r²SCAN predicts that CaNi₂Si₂ (space group I4/mmm) has a volumetric mass density of 4.69 g/cm3, a cohesive energy per atom of 4.80 eV/atom and a DOS at E_F of 0.54 per eV per atom. r²SCAN predicts that K₃NaO₈S₂ (space group P3̄m1) has a volumetric mass density of 2.73 g/cm3, a decomposition energy ΔE_d (compound minus competing phases) of -4 meV atom⁻¹ and a cohesive energy per atom of 4.34 eV/atom. In experiments on it, the density is 2.697 g/cm³ (glaserite).